DFT results

| Compound | Symmetry | System | Theory | Theoretical E_gap [eV] |
|---|---|---|---|---|
| PtSiZr | Pnma | uniaxial strain ε = +3.6% along [100] | PBEsol | 0.00 |
| C₇Si₉ | P3m1 | at p = 2 GPa | HSE06 | 0.00 |